[r2SCAN meta-GGA] potassium indium selenide KInSe₂ (I4̄2d, No. 122): net spin moment = 0.00 μ_B/atom
[r2SCAN meta-GGA] LuMgCd2 (Fm-3m): net spin moment = 0.00 μ_B/atom
[r2SCAN meta-GGA] Ca2CuH5 (I4mm): net spin moment = 0.00 μ_B/atom
[r2SCAN+rVV10] scandium magnesium nitride Sc₃MgN (Pm3̄m, No. 221): net spin moment = 0.00 μ_B/atom
[r2SCAN meta-GGA] SrTi(PO₄)₂ (C2/c, No. 15): net spin moment = 0.00 μ_B/atom
[r2SCAN+D4] NH₄GeBr₃ (R3m, No. 160): net spin moment = 0.00 μ_B/atom
[r2SCAN meta-GGA] Zr3O3N2 (Cmcm): net spin moment = 0.00 μ_B/atom
[vdW-DF3-opt2] KIF6 (R-3m): net spin moment = 0.00 μ_B/atom
[r2SCAN+rVV10] SrIrPH (P3m1, No. 156): net spin moment = 0.00 μ_B/atom
[r2SCAN meta-GGA] Mo3Te2O15 (Cc): net spin moment = 0.00 μ_B/atom
[r2SCAN meta-GGA] Sc₂CS (R3̄m, No. 166): net spin moment = 0.00 μ_B/atom
[r2SCAN meta-GGA] calcium yttrium sulfide CaY₂S₃ (P3̄m1, No. 164): net spin moment = 0.00 μ_B/atom
[r2SCAN meta-GGA] lithium strontium niobium nitride LiSr₃NbN₄ (Pnna, No. 52): net spin moment = 0.00 μ_B/atom
[r2SCAN meta-GGA] yttrium copper sulfide YCuS₂ (Pnma, No. 62): net spin moment = 0.00 μ_B/atom
[r2SCAN+rVV10] rubidium copper bromide RbCu₃Br₄ (R32, No. 155): net spin moment = 0.00 μ_B/atom
[r2SCAN meta-GGA] Y3TcRu2 (P-3m1): net spin moment = 0.14 μ_B/atom